ZrMoC₂ (space group R3̄m) / PET-OMat-S (machine-learned potential) / enthalpy of formation -0.48 eV/atom
niccolite (nickel arsenide) / PW91 / density of states within about 0.2 eV of the Fermi energy 0.557 states/eV per atom / average Fermi velocity 5.449 10⁵ m/s
AuGaS₂ (space group P3m1) / SevenNet-0 (machine-learned potential) (remark: doubtful: it includes the strain energy of another functional's geometry) / enthalpy of formation -0.22 eV/atom
Sc3Al2N5 (space group C2/m) / PBEsol / enthalpy of formation -1.72 eV/atom
SnPb (space group Fm-3m) / PET-OMAD-S (machine-learned potential) / bulk modulus B 47 GPa
tungsten(VI) oxide (space group P4/nmm), -1.5% equibiaxial strain in (001) / LDA (remark: doubtful) / electron effective mass 0.24 m0; vs observed: unstrained WO3 (P21/c): electron mass 0.9 m_e (298 K, approximate value)
ordered CoGe₀.₂₅Si₀.₇₅ (space group P2₁), at 7.5 gigapascals / r²SCAN / atomic volume 10.6 Å^3/atom
bismuth(III) selenide, sheet / SevenNet-l3i5 (machine-learned potential) / average in-plane Young's modulus Y2D 45.15 N/m
Zn₆SSe₅ (space group P3m1) / HSEsol / theoretical minimum direct band gap 2.449 eV
Mo3ReS8 (space group Imm2) / rev-vdW-DF2 / enthalpy of formation -0.88 eV/atom
V3Co (space group Pm-3n), on the lattice of V3Rh / LDA (remark: doubtful) / density of states within about 0.2 eV of the Fermi energy 0.889 states/eV per atom
WReS4 (space group P-6m2) / rev-vdW-DF2 / density of states within about 0.2 eV of the Fermi energy 0.576 states/eV per atom / electron spin polarization in an energy window around EF 11.91 % / maximum spin magnetic moment on a single atom 0.310 Bohr magnetons
MgCdZn2O4 (space group Amm2), -1.2% biaxial strain in the (001) plane / MS2 / reciprocal of the direction-averaged inverse hole effective mass 0.509 m0
ordered Sr₀.₅Ca₀.₅NbO₃ (space group P4/mmm) / MACE-MPA-0 (machine-learned potential) / enthalpy of formation -2.86 eV/atom
ordered In₀.₇₅Ga₀.₂₅N (space group P3m1), constrained to the In₃ScN₄ lattice / SevenNet-0 (machine-learned potential) (remark: without LO-TO splitting) / top zone-centre optical mode 542 1/cm
Hf₂ZrO₆ (space group Immm) / SevenNet-0 (machine-learned potential) / enthalpy of formation -3.44 eV/atom
antimony sulfide, sheet / r²SCAN / reciprocal of the direction-averaged inverse hole effective mass 1.681 m0
Au₃Ag₃Sn₂ (space group Amm2), -1.2% equibiaxial strain in (001) / LDA (remark: doubtful) / density of states within about 0.2 eV of the Fermi energy 0.243 states/eV per atom / ΔE vs. the undeformed cell 1.386 meV per atom
ordered Ta₀.₂Nb₀.₈N (space group R3̄m) / PBEsol / density of states within about 0.2 eV of the Fermi energy 0.476 states/eV per atom
Ba2Ru2N3F3 (space group Fmm2) / AM05 / density of states within about 0.2 eV of the Fermi energy 0.186 states/eV per atom
ordered Hf₀.₂₅Zr₀.₇₅S₀.₅Se₁.₅ (space group Pm) / PBE+D3(BJ) / enthalpy of formation -1.42 eV/atom
ordered Sn₀.₁₂₅Ge₀.₁₂₅Si₀.₇₅ (space group Cm), +0.8% equibiaxial strain in (010) / PBE / atomic volume 22.9 Å^3/atom
LiRuCd₂ (space group Fm3̄m) / PBE / atomic volume 17.1 Å^3/atom
GeSi3C4 (space group P3m1), on the lattice of SnSi3C4 / HSE06@PBE / theoretical electronic band gap 2.88 eV